compound & symmetry & system & theory & remark & result \\
\hline
zirconium mononitride & Fm-3m & C trapped at a vacancy of Zr, C next to 1 N, host N displaced off the lattice sites, including the vacancy's formation, C taken from diamond, removed Zr referred to the pure element & PBEsol on rescaled r2SCAN geometries & not checked against measurements & energy of solution ΔE$_{sol}$ (ZPE not included) 6.56 eV \\
a-SiO$_{2}$/β-Ga$_{2}$O$_{3}$(010) & - & Ga atom (bonded to 6 O at 1.83 to 2.13 Å; 0.7 Å into the β-Ga2O3 from the interface) in a stack & HSE06 ΔSCF & atoms' shifts narrowly missed their lab check; one small model of the interface & Ga 2p core-level shift relative to the mean binding energy inside the β-Ga$_{2}$O$_{3}$ -0.65 eV \\
3C-silicon carbide & - & point defect $\mathrm{Ni_{Si}}$, net spin 2 μB at charge 0 and 3 μB at charge -1 & DD-r2SCAN & from an extrapolated curve; such barriers missed their lab check, and real ones can be far lower & height of the crossing point above the initial-state minimum in the configuration coordinate diagram, hole capture at q = -1 0.66 eV \\
α-silicon nitride & P31c & point defect $\mathrm{Sn_{Si}}$, on the 6c site with 4 N neighbours at a mean 1.74 Å, with the pure elements as reservoirs & HSE & not checked against measurements & formation energy for E$_{F}$ in the middle of the band gap 4.36 eV; most stable charge state with the Fermi level at midgap 0.00 e; formation energy in the 0 charge state with the Fermi level at the valence band maximum 4.36 eV; formation energy in the -2 charge state with the Fermi level at the valence band maximum 13.36 eV \\
pristine Ru(0001) & - & methanethiol adsorbed, 1.01 nm² cell & r2SCAN+rVV10 & - & energy change on adsorption of the intact molecule (negative if bound) -1.80 eV \\
Zr(NMe2)4 adsorbed on Si(100)-(2×1), with one OH and one H on each dimer, and every OH on the same side of the row & - & coverage 0.85 per nm², reacted: ZrC8H25N4 (with H from the surface, on O) & rev-vdW-DF2//r2SCAN+rVV10 & not checked against measurements; other products may be lower & adsorption energy with surface reaction, referenced to the gas-phase molecule (exothermic negative) -2.60 eV \\
yttrium-doped wurtzite GaN (16.7% of cation sites) & - & (0001) film at +3% biaxial strain, one quasi-random Ga40Y8N48 cell, uniform polarization reversal through the layered hexagonal structure & r²SCAN & the same calculation in r2SCAN+rVV10 missed its lab check; real films switch at far lower fields & theoretical intrinsic coercivity from the steepest slope of the polarization-reversal path, forward 28.1 MV/cm; ideal coercive field from the steepest point of the switching energy profile, backward 28.3 MV/cm \\
non-crystalline In-Zn oxide of metal composition In:Zn = 1:2 & - & Zn atom (bonded to 4 O at 1.95 to 2.02 Å), defect-free, quenched sample 1 & r2SCAN with semicore states & such values missed their lab check; a learned potential made the glass & ⁶⁷Zn NMR quadrupolar coupling parameter C_Q 16.2 MHz \\